With RPBE//rev-vdW-DF2, we obtain for the Rh(111) surface reaction *Rh(acac)3 → *Rh(acac)2 + *acac (acac: acetylacetonate) (remark: only an estimate, as no saddle converged; the reactant is unbound in this method, so this means little) an energy barrier for the surface reaction from the adsorbed initial state of 0.83 eV.